Simulation summary

When bis(cyclopentadienyl)dihydridomolybdenum adsorbed on SiOCH, modeled as methylated amorphous SiO2 with 2.8 Si-CH3 and 1.4 OH per nm² (1.45 nm² supercell) is calculated with r2SCAN+rVV10 (remark: not checked against measurements; one patch of a glass that a learned potential made; the slab may have a lower form), the adsorption energy for molecular (undissociated) adsorption, negative if favourable is -0.89 eV.